Computed values

Task: estimate the MACE-MPA-0 (machine-learned potential) result for YPdBi (F-43m) (on the lattice of YNiBi).
Answer: bulk modulus B 144 GPa

Q: What does rVV10 give for CuSnO<sub>2</sub> (P4mm)?
A: The bulk modulus B is 40 GPa.

Q: What does MACE-MPA-0 (machine-learned potential) give for Na3LiZn2S4 (Imm2)?
A: The bulk modulus B is 29 GPa.

Q: What does LDA give for L12 Mg<sub>3</sub>Sn?
A: The bulk modulus B is 52 GPa.